Simulation summary

1. La2CuInS5 (Pnma): r²SCAN La-projected mean phonon frequency 110 cm-1, Cu-projected mean phonon frequency 109 cm-1, In-projected mean phonon frequency 113 cm-1, S-projected mean phonon frequency 228 cm-1
2. Cd2Sn2Sb3As (C2), negative charge carriers (e⁻): HSE06+SOC 300 K Seebeck coefficient when doped to 1e+18 carriers per cubic centimeter -73 uV/K, 300 K Seebeck coefficient when doped to 1e+19 carriers per cubic centimeter -34 uV/K
3. KLi3PbO4 (P-1), electrons: r2SCAN+SOC 300 K Seebeck coefficient when doped to 1e+18 carriers per cubic centimeter -411 uV/K, 300 K Seebeck coefficient when doped to 1e+19 carriers per cubic centimeter -220 uV/K, 300 K Seebeck coefficient when doped to 1e+20 carriers per cubic centimeter -74 uV/K
4. NbP2 (C2/m): HSE06+SOC intrinsic electrical conductivity in the most conductive direction divided by the relaxation time at 300 K 34 ×10¹⁸ per Ω m s, intrinsic electrical conductivity in the most conductive direction divided by the relaxation time at 600 K 41 ×10¹⁸ per Ω m s, intrinsic electrical conductivity in the most conductive direction divided by the relaxation time at 900 K 51 ×10¹⁸ per Ω m s, undoped electrical conductivity over relaxation time along the second principal axis at 300 K 11 ×10¹⁸ per Ω m s, undoped electrical conductivity over relaxation time along the second principal axis at 600 K 14 ×10¹⁸ per Ω m s, undoped electrical conductivity over relaxation time along the second principal axis at 900 K 20 ×10¹⁸ per Ω m s
5. BaPdSi (P213): r²SCAN phonon cutoff energy 40 meV
6. CdI2-type VI2: r2SCAN+U+rVV10 mean force-constant self-term for V 104 N/m, mean force-constant self-term for I 73 N/m
7. ZrTe4 (P4/mcc): PBEsol+SOC a-axis plasma energy 2.0 eV, c-axis plasma frequency 2.7 eV
8. NbGa2Al (I-4m2): r²SCAN λ 0.08, percentage of the electron-phonon coupling constant λ from the three lowest branches 19 %, superconducting transition temperature 0.00 K, anisotropic superconducting transition temperature 0.00 K, electronic heat capacity coefficient renormalised by electron-phonon coupling 1.3 mJ/(K² mol of formula units), DOS at EF summed over both spin channels 0.13 per eV per atom
9. kravtsovite (PdAg2S), negative charge carriers (e⁻): r2SCAN+SOC (remark: The undoped crystal's own electrons and holes change the coefficient by 10 μV/K or more up to 10²¹ per cm³ at 300 K, up to 10²¹ at 600 K and up to 10²¹ at 900 K, and the second set's often at heavier doping and lower temperature too. Those values hang on the overlap, and on giving electrons and holes the same relaxation time. r2SCAN can close a real gap. HSE06 gives these bands no gap) 300 K Seebeck coefficient when doped to 1e+18 carriers per cubic centimeter -1 uV/K, 300 K Seebeck coefficient when doped to 1e+19 carriers per cubic centimeter -1 uV/K, 300 K Seebeck coefficient when doped to 1e+20 carriers per cubic centimeter -1 uV/K, 300 K Seebeck coefficient when doped to 1e+21 carriers per cubic centimeter -3 uV/K
10. Ti4SiN3 (P63/mmc): r²SCAN rms atomic displacement of titanium per Cartesian direction at 0 K 0.038 Å, rms atomic displacement of silicon per Cartesian direction at 0 K 0.056 Å, rms atomic displacement of nitrogen per Cartesian direction at 0 K 0.049 Å
11. Hf2N2S (P-3m1): r2SCAN+SOC intrinsic carrier conc. (T = 600 K) 3.3e+14 cm^-3, intrinsic carrier conc. (T = 900 K) 3e+16 cm^-3
12. Cu2MoSe4 (P-42m), 300 K: r2SCAN+rVV10 lattice contribution to the thermal conductivity 4.9 W m⁻¹ K⁻¹, lattice contribution to thermal conductivity in the isotopically pure limit 5.0 W m⁻¹ K⁻¹, lattice thermal conductivity of a polycrystal with 100 nm grains 3.2 W m⁻¹ K⁻¹, thermal diffusivity due to phonons 3.0 mm²/s, CV/V 1.64 MJ/(m³ K), heat-capacity-weighted anharmonic phonon linewidth as a percentage of frequency 1.2